Calculated properties

on Ru(10-15), the step Ru(cyclo-CCHCHCHCH)(C2H5)(CO)2(a) → Ru(C2H5)(CO)2(a) + cyclo-CCHCHCHCH(a) was studied in rev-vdW-DF2 (remark: this method puts whole depositions too far uphill), where its reaction energy relative to isolated adsorbed species, without coadsorbate interactions equals -0.71 eV.